Simulation summary

KLuCdPo3 in Cmcm by r²SCAN+rVV10 → DOS effective mass of electrons m$_{de}$ 0.17 m0, smallest principal value of the conduction-band effective mass tensor 0.15 m0, effective electron mass m$_n$* in the direction of largest mass 0.22 m0, CB to CB+1 separation ΔE at the CBM k-point 0.40 eV, valence-band DOS effective mass 0.54 m0, hole effective mass in the lightest direction 0.14 m0
Pb2SeI2 in R-3m by r²SCAN+rVV10 → DOS effective mass of electrons m$_{de}$ 0.34 m0, smallest principal value of the conduction-band effective mass tensor 0.24 m0, effective electron mass m$_n$* in the direction of largest mass 0.883 m0, CB to CB+1 separation ΔE at the CBM k-point 1.05 eV, valence-band DOS effective mass 0.422 m0, hole effective mass in the lightest direction 0.367 m0
tetragonal KCrThS$_4$ in I4mm, tetragonal by r²SCAN+rVV10 → DOS effective mass of electrons m$_{de}$ 0.57 m0, smallest principal value of the conduction-band effective mass tensor 0.23 m0, effective electron mass m$_n$* in the direction of largest mass 24.64 m0, CB to CB+1 separation ΔE at the CBM k-point 0.14 eV, valence-band DOS effective mass 2.20 m0, hole effective mass in the lightest direction 0.45 m0
orthorhombic Li$_8$As$_2$Te in Immm, orthorhombic by DFT (r2SCAN) → DOS effective mass of electrons m$_{de}$ 0.64 m0, smallest principal value of the conduction-band effective mass tensor 0.32 m0, effective electron mass m$_n$* in the direction of largest mass 0.44 m0, CB to CB+1 separation ΔE at the CBM k-point 1.35 eV, valence-band DOS effective mass 1.45 m0, hole effective mass in the lightest direction 0.27 m0
CsSnICl2 in P4/mbm by r²SCAN+rVV10 → DOS effective mass of electrons m$_{de}$ 0.42 m0, smallest principal value of the conduction-band effective mass tensor 0.05 m0, effective electron mass m$_n$* in the direction of largest mass 1.45 m0, CB to CB+1 separation ΔE at the CBM k-point 0.64 eV, valence-band DOS effective mass 0.13 m0, hole effective mass in the lightest direction 0.05 m0
tetragonal Mg$_4$ReN$_5$ in I4/m, tetragonal by r²SCAN+rVV10 → DOS effective mass of electrons m$_{de}$ 0.76 m0, smallest principal value of the conduction-band effective mass tensor 0.25 m0, effective electron mass m$_n$* in the direction of largest mass 0.66 m0, CB to CB+1 separation ΔE at the CBM k-point 1.24 eV, valence-band DOS effective mass 1.00 m0, hole effective mass in the lightest direction 0.50 m0
hexagonal LiSrAs in P6$_3$/mmc, hexagonal by r²SCAN+rVV10 → DOS effective mass of electrons m$_{de}$ 1.323 m0, smallest principal value of the conduction-band effective mass tensor 0.35 m0, effective electron mass m$_n$* in the direction of largest mass 1.076 m0, CB to CB+1 separation ΔE at the CBM k-point 0.57 eV, valence-band DOS effective mass 0.85 m0, hole effective mass in the lightest direction 0.389 m0
cubic LiBeSb in F$\bar{4}$3m, cubic by DFT (r2SCAN) → DOS effective mass of electrons m$_{de}$ 0.72 m0, smallest principal value of the conduction-band effective mass tensor 0.31 m0, effective electron mass m$_n$* in the direction of largest mass 0.31 m0, CB to CB+1 separation ΔE at the CBM k-point 0.95 eV, valence-band DOS effective mass 0.90 m0, hole effective mass in the lightest direction 0.24 m0